Calculated properties

| compound | space group | case | theory | computed bandgap energy [eV] |
|---|---|---|---|---|
| Ca6TaSO7 | F-43m | - | DFT (LDA) | 0.00 |
| ordered CrTa₀.₅Nb₀.₅C₂ | Cmmm, orthorhombic | - | hybrid DFT (HSE06) | 0.00 |
| MnCs₂F₆ | P3̄m1, trigonal | +2% biaxial strain in the (0001) plane | hybrid DFT (HSE06) | 5.44 |
| Na₂CN₂ | C2/m, monoclinic | - | DFT (LDA) | 3.01 |